compound  space group  case  theory  result
VRh  Pmma  -  DFT-LDA  DOS near E_F (about ±0.2 eV) 1.397 states/eV per atom; average band velocity magnitude at E_F 2.837 10⁵ m/s
TaCr₂BC  Pmc2₁  -  MN15-L  DOS near E_F (about ±0.2 eV) 0.727 states/eV per atom
1T-NbSe₂  P3̄m1  +1.2% axial strain in the [112̄0] direction  r2SCAN+rVV10  DOS near E_F (about ±0.2 eV) 0.612 states/eV per atom; average band velocity magnitude at E_F 4.467 10⁵ m/s; strain energy per atom 1.142 meV atom⁻¹; uniaxial stress (+ tensile, − compressive) 1.397 GPa
GaSb2Se  R3m  +1.8% shear strain between [0001] and [11-20]  HSE06+D3(BJ)  DOS near E_F (about ±0.2 eV) 0.315 states/eV per atom; average band velocity magnitude at E_F 6.415 10⁵ m/s